{"formula": "PdPt3SiGe3", "sg": "No. 6", "case": "-0.5% (001) biaxial strain", "xc": "DFT (PBEsol)", "density of states within about 0.2 eV of the Fermi energy [states/eV per atom]": 0.277, "elastic strain energy [meV/atom]": 0.663, "direction-averaged in-plane stress σ_ip (positive for tension) [GPa]": -1.146}
{"formula": "RuNiCu", "sg": "No. 42", "xc": "DFT (PBEsol)", "density of states within about 0.2 eV of the Fermi energy [states/eV per atom]": 1.447, "mean Fermi speed [10⁵ m/s]": 2.570}
{"formula": "Ta2NbCN2", "sg": "No. 6", "case": "+1.5% (100) biaxial strain", "xc": "RPBE", "density of states within about 0.2 eV of the Fermi energy [states/eV per atom]": 0.235}
{"formula": "Sr4AuInN2", "sg": "No. 38", "xc": "LAK", "density of states within about 0.2 eV of the Fermi energy [states/eV per atom]": 0.198}